Calculated properties

Formula; Symmetry; Theory; Calculated E_g [eV]
ordered Sb2Te0.5Se2.5; No. 8; LC-ωPBE; 3.66